Crystal, Case, Functional, Remark, Result
V_N–O pair near the Al₂SiO₅/GaN(0001) heterointerface, 1.5 Å into the GaN from its (0001) gallium-face interface with Al₂SiO₅ (interface 1), HISS, one site in one model; not checked against measurements, binding energy (positive if bound) relative to a free O atom (charge 0 before and after) 7.26 eV; binding energy (positive if bound) relative to a free O atom (charge -1 before and after) 6.53 eV; binding energy (positive if bound) relative to a free O atom (Fermi level at the CBM of GaN) 6.66 eV
O-containing N vacancy near the interface of a SiO₂ layer on Si₃N₄, distance from interface 1 into the amorphous SiO₂: 1.1 Å, HISS, one site in one model; the defect moves or rebonds away from this site; its rebonding leaves an atom further out short of a bond; not checked against measurements, binding energy (positive if bound) relative to a free O atom (charge +1 before and after) 6.93 eV; binding energy (positive if bound) relative to a free O atom (charge 0 before and after) 6.47 eV; binding energy (positive if bound) relative to a free O atom (charge -1 before and after) 6.68 eV; binding energy (positive if bound) relative to a free O atom (Fermi level at the VBM of amorphous Si3N4) 6.93 eV; binding energy (positive if bound) relative to a free O atom (Fermi level at mid-gap of amorphous Si3N4) 6.77 eV; binding energy (positive if bound) relative to a free O atom (Fermi level at the CBM of amorphous Si3N4) 6.68 eV